formula, system, theory, remark, result
•C≡Si3 defect near the Al2O3/4H-SiC(0001) interface, "1.0 Å into the 4H-SiC from interface 2, the C face, (000-1), of 4H-SiC against Al2O3, total charge +1, reaction: among the atoms of C-H + H on an anion, a step that breaks C-H, O-Al and O-H and forms C-H, O-H and Al-O", HISS, one path at one site in one model; not checked against measurements, "energy of the initial state relative to the neutral dangling bond alone, H2 in the gas and a hole at the valence edge of 4H-SiC -3.36 eV; energy of the final state relative to the neutral dangling bond alone, H2 in the gas and a hole at the valence edge of 4H-SiC -2.84 eV"
a Si dangling bond (backed by three C) near the interface of SiO2 on the polar faces of 4H-SiC (model 3), "0.6 Å into the 4H-SiC from interface 1, the Si face, (0001), of 4H-SiC against SiO2, total charge +1, reaction: Si-H + H in a bond of the channel → bare Si + H2", HSE06 hybrid DFT, one path at one site in one model; this method missed its lab check, "energy of the initial state relative to the neutral dangling bond alone, H2 in the gas and a hole at the valence edge of 4H-SiC -1.69 eV; energy of the transition state relative to the neutral dangling bond alone, H2 in the gas and a hole at the valence edge of 4H-SiC -0.59 eV; energy of the final state relative to the neutral dangling bond alone, H2 in the gas and a hole at the valence edge of 4H-SiC -1.65 eV"